Computed values

[r²SCAN] Ni2Si in Pnma, interstitial carbon diffusion, highest-lying saddle-point configuration for carbon migration in the [010] direction, with 3 Si and 4 Ni beside the migrating atom: energy ħω of the lower of the two C modes transverse to the diffusion path (frozen lattice) = 74 meV, higher vibrational energy ħω of C perpendicular to the migration path (host atoms fixed) = 92 meV
[r²SCAN] OsAl in Pm-3m, C trapped at a vacancy of Os, C next to 2 Al and 3 Os: ħω_min of the three C normal modes (frozen host) = 59 meV, ħω_2 of C in the frozen host (ω1 ≤ ω2 ≤ ω3) = 94 meV, highest C vibrational frequency ħω in the rigid-lattice approximation = 107 meV
[r²SCAN] Al2Pt in Fm-3m, carbon in an interstitial position, preferred site, C with 1 Pt and 4 Al as neighbors, host Pt displaced from regular lattice positions: ħω_min of the three C normal modes (frozen host) = 68 meV, ħω_2 of C in the frozen host (ω1 ≤ ω2 ≤ ω3) = 68 meV, highest C vibrational frequency ħω in the rigid-lattice approximation = 75 meV